## clean (0001) facet of Ru, reaction MoO2Cl2 → MoO2Cl* + Cl* at a full inhibitor layer of bis(dimethylamino)dimethylsilane (bound by SiMe2(NMe2)2 → SiC6H17N2* + ½ H2; 1.9 per nm²), less one molecule per cell,, 1.57 nm² periodic slab, gas held at 10 Pa
transition-state theory on rev-vdW-DF2//r2SCAN+rVV10 results
remark: not checked against measurements; an upper limit; with estimated vibrations
log10 γ (γ = reaction probability per collision) at 400 °C: 0.0

## amorphous Si3N4 surface with 4.3 NH2 nm⁻² and 4.3 NH nm⁻², reaction N-H* + Mo(PhEt)2 → N-Mo(PhEt)(PhEt·H)* (Mo(PhEt)2 = bis(ethylbenzene)molybdenum), supercell area of 1.16 nm²
HSE06-D3(BJ)//r2SCAN+rVV10 results
remark: r2SCAN+rVV10 missed its lab check on barriers; a lower path may exist; a structure isn't fully relaxed; its edge-sharing tetrahedra may be unusually reactive; one patch of a glass that a learned potential made; the slab has a lower form
transition-state energy relative to the separated reactants: 0.85 eV

## amorphous phase of In-Ga-Zn-O with 4:1:1 cation stoichiometry, In atom (bonded to 5 O; to 4 O without the defect; 2.89 Å from the defect) at interstitial H (charge -1; as H on metal; nearest metals In at 1.9 Å, In at 2.1 Å, In at 2.9 Å, In at 3.0 Å and Zn at 3.4 Å)
DFT-r2SCAN results
remark: such values missed their lab check, which had only other elements; a learned potential made the glass; usually not the lowest form at this charge
quadrupole coupling constant C_Q of ¹¹⁵In: -113 MHz
asymmetry parameter of the nuclear quadrupole interaction: 0.66

## amorphous phase of In-Ga-Zn-O with 3:1:2 cation stoichiometry, In atom (bonded to 5 O; 3.96 Å from the defect) at an O vacancy (charge +2; the missing O was bonded to 1 In, 1 Ga and 2 Zn; nearest metals Zn at 2.0 Å, Zn at 2.3 Å, In at 2.6 Å, Ga at 2.6 Å and In at 3.3 Å)
LAK on r2SCAN geometries results
remark: such values missed their lab check, which had only other elements; a learned potential made the glass
quadrupole coupling constant C_Q of ¹¹⁵In: -154 MHz

## H at an interstitial site in amorphous In-Ga oxide (In:Ga = 2:1 at. ratio), EF = EC, 30 sampled sites capable of trapping electrons
HSE06 (relaxed in HSE06) results
remark: a learned potential made the glass
percentage of sites whose stable charge state is +1: 100 %

## solid W(C16H20)(Me)2 (C16H20 has SMILES CC(C)(c1ccc[cH-]1)C(C)(C)c1ccc[cH-]1), crystalline molecular solid, P21/c symmetry, primitive-cell Z = 4
rev-vdW-DF2 results
remark: this method missed its lab check on differences between like compounds; this functional's sublimation energies depend on the pseudopotentials
vibrationless sublimation energy Δ_subE at 0 K: 119.2 kJ/mol
ΔH_subl at 298 K (est., static energy less 2RT): 114.2 kJ/mol
intermolecular cohesive energy (molecules fixed in their crystal conformation): 121.4 kJ/mol
ΔE_relax (isolated molecule, crystal geometry → optimized geometry): -2.2 kJ/mol

## α-GeTe, Er on Ge's site, with the pure elements as reservoirs
DFT-HSE06 results
remark: the guest's 4f shell is frozen; not checked against measurements
formation energy for EF in the middle of the band gap: -2.89 eV
ground-state defect charge for EF − EV = Eg/2: 1 e
E_f(q = +1, EF = E_VBM): -3.25 eV

## gas-phase reaction TaCl5 → TaCl4 + Cl
a collision-limit estimate on ωB97M-V//PBE0-D3(BJ) with Lindemann falloff results
remark: not checked against measurements
upper-limit log10 k (k in s⁻¹) at 300 °C with 100 Pa of N2 as bath gas: -13.6

## gas-phase reaction HfBr4 + HF → HfFBr3 + HBr
transition-state theory on ωB97M(2)//PBE0-D3(BJ) results
remark: not checked against measurements; the barrier from the reactants' complex may be much higher
log10 of the pseudo-first-order rate coefficient (s⁻¹) at 200 °C under 100 Pa of the co-reactant: 2.2
log10 of the pseudo-first-order rate coefficient (s⁻¹) at 300 °C under 100 Pa of the co-reactant: 2.4
log10 of the pseudo-first-order rate coefficient (s⁻¹) at 400 °C under 100 Pa of the co-reactant: 2.6

## elementary step CH3N(CH2)CH2CN(CH3)CH3* + * → CH3N(CH)CH2CN(CH3)CH3* + H* on Co(0001)
optB88-vdW//rev-vdW-DF2 results
remark: the same calculation in rev-vdW-DF2 missed its lab check
energy barrier for the surface reaction from the adsorbed initial state: 0.37 eV

## AlBrCl3(ads) → AlBrCl2(ads) + Cl(ads) on Al-terminated Al3Ta(110)
r2SCAN+rVV10//rev-vdW-DF2 results
remark: the same calculation in rev-vdW-DF2 missed its lab check
energy barrier for the surface reaction from the adsorbed initial state: 0.04 eV

## cubic Ni in Fm-3m, pure shear stress on the (001) plane in the [100] direction
RPBE results
shear stress based on instantaneous area at a shear strain γ of 17.5%: 4.56 GPa

## SiO2(101) (α-cristobalite, single SiOH: 4.9 nm⁻²), N atom (in C6H18N3Si; bonded to 2 C and Si; accepting an H bond from O) of the adsorbed product of the step O-H* + SiH(NMe2)3 → O-Si(NMe2)3* + H2, areal coverage of 0.61 per square nanometer
r2SCAN ΔSCF on r2SCAN+rVV10 geometries results
remark: its lab check passed, but had no case like this; the product may have lower forms
N 1s XPS peak position on a binding-energy scale zeroed at the adsorbate-free surface's vacuum level and calibrated with one measured line: 404.34 eV

## isolated neutral Be–Be atom pair, lowest-energy state found, separate α and β spatial orbitals
scalar-relativistic r2SCAN results
net number of unpaired spins at a separation of 0.6 Å: 2
net number of unpaired spins at a separation of 0.7 Å: 2
net number of unpaired spins at a separation of 0.8 Å: 2
net number of unpaired spins at a separation of 0.9 Å: 2
net number of unpaired spins at a separation of 1 Å: 2
net number of unpaired spins at a separation of 1.1 Å: 2

## polar dissociation of an isolated C2HCl3 molecule by electron impact to isomerized CCl2CH⁺ and Cl⁻, parent molecule: trichloroethylene
B2GP-PLYP-D3(BJ)//ωB97X-D3(BJ) results
remark: not checked against measurements
0 K thermochemical threshold energy: 8.87 eV

## amorphous phase of Hf2Si2O5N2, reaction Hf-N + NH3 → Hf-NH2 + H-N of one molecule with one Hf-N bond, single typical site: bond length 2.33 Å, Hf under attack with 6 O and 1 N neighbors, departing N with 1 Si and 3 Hf neighbors and angles to the bond of 90°, 101° and 114°
transition-state theory on r2SCAN+rVV10 results
remark: not checked against measurements; a learned potential made the glass; other bonds change too; the search is unsure in glasses with a metal; includes a lasting rearrangement of the glass; no tunnelling or back reaction
log10(r/s⁻¹) for the per-bond rate r at 400 °C and an equilibrium gas pressure of 1 bar: -9.6
log10(r/s⁻¹) for the per-bond rate r at 900 °C and an equilibrium gas pressure of 1 bar: -3.6

## Ir(111) with one Ir atom 4.4 Å below the surface replaced by Sn
r2SCAN+rVV10 on rescaled rev-vdW-DF2 geometries results
remark: the same calculation in rev-vdW-DF2 missed its lab check on pure metals
Sn-for-Ir substitution energy vs. α-Sn(s) and Ir(s): 0.63 eV

## hydrogen interstitial close to the amorphous HfO2/amorphous SiO2 interface, z = 5.5 Å into a-HfO2 (z = 0 at interface 2), nearest bonded atoms 1 O at q = +2 and 3 Hf at q = -1
DFT-r2SCAN results
remark: one site in one model; a metastable level in HSE06; the H stays a proton, with its electrons on the stack's own atoms; the same calculation in HSE06 missed its lab check
(0/-1) charge transition level above the VBM of amorphous HfO2: 1.22 eV

## pair of neutral C and Ir atoms in vacuum, state: lowest found, energy reference: free atoms
scalar-relativistic ωB97M-V results
remark: not checked against measurements
pair potential V(r) at r = 0.2 Å: 7286.0 eV
pair potential V(r) at r = 0.25 Å: 4468.2 eV
pair potential V(r) at r = 0.3 Å: 2920.5 eV
pair potential V(r) at r = 0.35 Å: 1968.1 eV
pair potential V(r) at r = 0.4 Å: 1361.5 eV
pair potential V(r) at r = 0.45 Å: 968.4 eV

## SiCl2 on clean NiAl(110), molecular adsorbate, areal density 1.08 nm⁻²
r2SCAN+rVV10 results
surface distortion energy: 0.20 eV
deformation energy of the adsorbate: 0.00 eV
adsorbate-surface interaction energy E_int at the adsorbed geometry: -2.92 eV
ΔEc,nl on adsorption (nonlocal dispersion term): -0.32 eV
change in vibrational zero-point energy (ZPE) due to adsorption: 0.04 eV
maximum harmonic frequency of the adsorbate: 524 cm-1

## aqueous cleavage of the Ti-N bond of Ti(NH2)3-NHTi(NH2)3 (a cluster model of a nitrogen-rich nitride of Ti) by HF with H3O⁺, explicit solvation by 3 extra waters, 1 molar etchant in preassociated form, bond from metal to entering group formed first
ωB97M-V/C-PCM//B3LYP-D4 results
remark: this method missed its lab check; the change with temperature is unreliable; the vibrations don't confirm a saddle; a lower path may exist; the metal has fewer neighbors than in many solids, so may react far more easily than its film; the metal may hold too few waters; ωB97M-V's barriers on metals are below measured ones; forms with a further bridge, which can be much lower, were left out
log10 of the per-bond transition state theory rate in s⁻¹ at 80 °C with 1 M preformed etchant complex: -5.4

## reaction Al(EtCp)* → Al* + (EtCp)* on Al/Ir-terminated IrAl(110)
RPBE//rev-vdW-DF2 results
remark: the saddle has no imaginary mode on a rigid slab
energy barrier for the surface reaction from the adsorbed initial state: 1.77 eV
transition-state level on the energy profile, with the gas-phase reactant as zero: -0.85 eV

## pair of neutral H and Au atoms in vacuum, state: lowest found, energy reference: free atoms
scalar-relativistic CCSD(T) results
remark: not checked against measurements
pair potential V(r) at r = 0.07 Å: 8518.6 eV
pair potential V(r) at r = 0.1 Å: 4843.9 eV
pair potential V(r) at r = 0.125 Å: 3306.1 eV
pair potential V(r) at r = 0.15 Å: 2356.7 eV
pair potential V(r) at r = 0.2 Å: 1305.3 eV
pair potential V(r) at r = 0.25 Å: 797.0 eV

## gaseous APTES⁺, doublet, cation of: (3-aminopropyl)triethoxysilane
ωB97X-D3(BJ) results
maximum Hirshfeld spin population on a single O atom: 0.03
spin population on each CH3 group (Hirshfeld): 0.00

## the aqueous equilibrium [Ga(H2O)6]³⁺ + C2H4N4 ⇌ [Ga(C2H4N4)(H2O)5]³⁺ + H2O, ligand, in any protonation state: 3-amino-1,2,4-triazole
ωB97M-V/SMD//B3LYP-D4 with no outer waters results
remark: this method missed its lab check; the method's mean absolute error on like measurements is 8.1 log units
lg K for complex formation at 25 °C: 3.5
standard reaction Gibbs energy at 25 °C: -20.2 kJ/mol

## hydroxylated bixbyite In2O3(111), with 3.4 bridging OH per nm², after adsorbing 3.4 HF per nm², 1.78 nm² cell
r2SCAN+rVV10 results
remark: a rebuilt layer, which a real surface needn't reach; from a provisional projection
mean ICOHP of the intact In–O back bonds before modification, for surface In bonded to 1 F of the added atoms: -3.59 eV
mean ICOHP per intact In–O back bond in the modified surface, surface In carrying 1 added F: -3.30 eV

## orthorhombic TiSi2 in Fddd, H trapped at a vacancy of Ti, H neighboring 2 Si and 1 Ti, vacancy creation included, reference states: H2(g) for added H, elemental titanium for removed Ti
r2SCAN+rVV10 on rescaled r2SCAN geometries results
remark: not checked against measurements
dissolution energy neglecting zero-point vibrations: 4.51 eV
dissolution energy with r2SCAN zero-point correction: 4.55 eV

## interstitial boron just below the silicon-terminated (10-12) surface of TaSi2, 1.0 B nm⁻², minimum-energy site for 2.15 Å ≤ depth ≤ 4.3 Å
r2SCAN+rVV10 on rescaled rev-vdW-DF2 geometries results
remark: the same calculation in rev-vdW-DF2 missed its lab check on pure metals
absorption energy of B relative to BH3(g) − 3/2 H2(g) (negative = exothermic): -0.29 eV
E_rel with respect to B_ads: 0.67 eV

## amorphous MoO3 with 4.1 OH per nm² (a model of molybdenum's native oxide), reaction [C2H3O2]* + Hf(NMe2)4 → NMe2* + [C2H3O2]Hf(NMe2)3* (Hf(NMe2)4 = tetrakis(dimethylamido)hafnium) at a full inhibitor layer of acetic acid (bound by AcOH + OH* → C2H3O2* + H2O; 4.1 per nm²), 1.46 nm² cell
rev-vdW-DF2//r2SCAN+rVV10 results
remark: not checked against measurements; a lower path may exist; from a constrained structure, not a true saddle; includes a rearrangement of the surface; one patch of a glass that a learned potential made; the reference layer relaxed to a lower form
surface reaction barrier starting from the adsorbed state: 0.25 eV

## free-standing (101) slab of polar orthorhombic (Pca21) HfO2 with 7 cation layers, without surface passivation, polar axis along [001]
LDA on r2SCAN+rVV10 geometries results
remark: not checked against measurements; includes the effect of the field from its faces' net charge; it may have no barrier to the lower form; only metastable
surface excess energy per unit area relative to the parent crystal, averaged over both sides: 2.172 J m-2
energy with respect to the bulk monoclinic (P21/c) phase: 753.5 meV per cation

## bare amorphous InGaZnO4, C atom (in C2H6N; bonded to 3 H and N; one of 2 alike) of reacted Ti(NMe2)4 (split into C6H18N3Ti (on O and Zn) and C2H6N (on Ga)), coverage 0.86 per nm²
HSE06 ΔSCF on r2SCAN+rVV10 geometries results
remark: not checked against measurements; one small patch, and a learned potential made the glass; other products may be lower
C 1s core-level shift with respect to C bound to 3 H and N in gaseous Ti(NMe2)4: 0.34 eV

## interstitial O at the coincidence interface of tetragonal MoSi2(110) with N-terminated wurtzite AlN(000-1), most stable site, one solute atom per 0.71 nm², matched at 4:9 surface cells, rotated by 0.1°, AlN strained by -2.8% and -3.1%
DFT-r2SCAN results
remark: an idealized interface, with no sites tried inside the AlN
r_min(O–Si) measured from the solute: 1.63 angstrom
net atomic charge of the O solute (Bader): -1.71 e
volume of the Voronoi polyhedron around the O solute: 13.5 Å^3